{"formula": "Ge6H16O4P2", "sg": "P-1", "xc": "vdW-DF-cx", "hole mass (harmonic mean over directions) [m_e]": 1.458}
{"formula": "Ti3ScN4", "sg": "P63/mmc, no. 194", "xc": "DFT (LDA)", "density of states within about 0.4 eV of the Fermi level [states/eV per atom]": 0.363}